Computed values

formula  space group  system  functional  remark  mean electron mass [electron masses]
Ca3V2O8 (tricalcium divanadate)  C2/m  -2.25% strain along the [010] axis, no transverse cell relaxation  HLE16  doubtful  3.19
dimorphite (tetraarsenic trisulfide)  -  -  rev-vdW-DF2  -  0.81
KAgO2  Pmmm  -  DFT-HSE06  -  0.73
C4H5N3Se  P-1  -  GLLB-SC  -  2.50
Ba2AsTaO6  Fm-3m  -  DFT-PBEsol  -  0.67
C6H14Se5  C2  under 3 GPa  GLLB-SC  -  0.99
CdGa4P4Se  Cm  -  DFT-r2SCAN  -  0.14
CBr4N2S3  Pna2_1  under 1 GPa  TASK  doubtful  5.73
CdSnO2  Pmn2_1  -  DFT-r2SCAN  -  0.18
BaCdSeTe  R3m  -  TASK  -  0.22
Ag3POS3  Cm  -  optB88-vdW  -  0.24
CaMgGe2P4  I-4  -  DFT-r2SCAN  -  0.26
Ni2SiO4  Fd-3m  -1% uniaxial strain along [111]  mBJ  -  2.17
MgHg2Te3  Cc  -  DFT-HSE06  -  0.08
MgTe  F-43m  at 4.5 GPa  DFT-r2SCAN  -  0.36
SnGeO4  Cmmm  under biaxial strain of -2.4% in the (100) plane  DFT-r2SCAN  -  0.24
Zn3Hg2S4Se  I-4m2  -  DFT (LDA)  -  0.07
LaAlGa2O6  R-3  -  DFT-PBEsol  -  0.40
BaAgAlF6  P312  -  TPSS  -  0.63
HgZnSe2  Pmc2_1  -  LMBJ  -  0.12
Ag3P (silver(I) phosphide)  Pm-3m  -  TASK  -  0.30
C2H6Zn  P2_1/c  in the C2H6Cd lattice  rVV10  -  0.62
C11H8BrN3O  P-1  under 2 GPa  r2SCAN+D3(BJ)  doubtful  2.48
AlAsSiS  P3m1  under biaxial strain of -1% in the (0001) plane  LAK  -  0.55